Calculated properties

We ran PBEsol on the W adatom on pseudomorphic 2 ML Mo/Ru(0001) (remark: the same calculation in r2SCAN+rVV10 missed its lab check on metal adatoms; the adatom is partly embedded, or the surface buckles under it; the added element's arrangement is assumed) and found that its ΔE_ads from the free atom (negative = exothermic) is -7.000 eV.